Mo(110), with half a layer of O in threefold hollows (2×1), one impact of a neutral 35 eV Ar atom, incident along the normal, on a line that passes 0.97 Å from Mo 0.1 Å below the top and 1.70 Å from Mo at the top, slab at 0 K / r2SCAN molecular dynamics (remark: one trajectory, not a mean) / kinetic energy of the atoms that stay (at the run's end, after 362 fs) 7.18 eV / gain in potential energy (at the run's end, after 362 fs) 10.26 eV / energy carried off by the damping that stands for the surrounding solid (at the run's end, after 362 fs) 9.37 eV
p(2×2) buckled-dimer model of the bare Si0.5Ge0.5(100) surface, one impact of a neutral 50 eV Ar atom, incident along the normal, on a line that passes 0.80 Å from Ge at the top and 1.81 Å from Ge 1.5 Å below the top, slab at 0 K / r2SCAN molecular dynamics (remark: one trajectory, not a mean) / kinetic energy of the atoms that stay (at the run's end, after 692 fs) 8.46 eV / gain in potential energy (at the run's end, after 692 fs) 20.15 eV / energy carried off by the damping that stands for the surrounding solid (at the run's end, after 692 fs) 18.40 eV
fluorinated m-HfO2(-111) slab with F coverage of 18.3 nm⁻², one impact of a neutral 25 eV Ar atom, incident at 75° from the normal, on a line that passes 0.66 Å from F 1.8 Å above the top and 1.29 Å from F 1.0 Å above the top, slab at 0 K / r2SCAN molecular dynamics (remark: one trajectory, not a mean) / kinetic energy of the atoms that stay (at the run's end, after 240 fs) 3.79 eV / gain in potential energy (at the run's end, after 240 fs) 4.64 eV / energy carried off by the damping that stands for the surrounding solid (at the run's end, after 240 fs) 1.80 eV
amorphous SiO2 with Si-CH3 at a density of 4.1 nm⁻², one impact of a neutral 50 eV Ar atom, incident along the normal, on a line that passes 0.98 Å from H 1.2 Å above the top and 1.54 Å from H 1.4 Å above the top, slab at 0 K / r2SCAN molecular dynamics (remark: the total energy wasn't well conserved; the slab is thin for this impact; one trajectory, not a mean; a learned potential made the glass) / kinetic energy of the atoms that stay (at the run's end, after 342 fs) 14.12 eV / gain in potential energy (at the run's end, after 342 fs) 12.90 eV / energy carried off by the damping that stands for the surrounding solid (at the run's end, after 342 fs) 21.54 eV
Si(100)-2×1 fully covered by F-Si-Si-F dimers, one impact of a neutral 50 eV Ar atom, incident along the normal, on a line that passes 1.28 Å from F 1.5 Å above the top and 1.26 Å from Si at the top, slab at 0 K / r2SCAN molecular dynamics (remark: one trajectory, not a mean) / kinetic energy of the atoms that stay (at the run's end, after 546 fs) 9.33 eV / gain in potential energy (at the run's end, after 546 fs) 19.39 eV / energy carried off by the damping that stands for the surrounding solid (at the run's end, after 546 fs) 17.96 eV
pristine TiN(100), one impact of a neutral 50 eV Ar atom, incident at 75° from the normal, on a line that passes 1.24 Å from N at the top and 1.97 Å from Ti 0.2 Å below the top, slab at 0 K / r2SCAN molecular dynamics (remark: one trajectory, not a mean) / kinetic energy of the atoms that stay (at the run's end, after 214 fs) 2.31 eV / gain in potential energy (at the run's end, after 214 fs) 2.34 eV / energy carried off by the damping that stands for the surrounding solid (at the run's end, after 214 fs) 1.58 eV
O-covered W(110) (14.2 O nm⁻², added to the bare surface), one impact of a neutral 15 eV Ar atom, incident along the normal, aimed at a point 0.1 Å from the highest atom, which is O, on a line that passes 0.11 Å from O 1.2 Å above the top and 1.60 Å from W at the top, slab at 0 K / r2SCAN molecular dynamics (remark: one trajectory, not a mean) / kinetic energy of the atoms that stay (at the run's end, after 333 fs) 3.59 eV / gain in potential energy (at the run's end, after 333 fs) 5.60 eV / energy carried off by the damping that stands for the surrounding solid (at the run's end, after 333 fs) 1.81 eV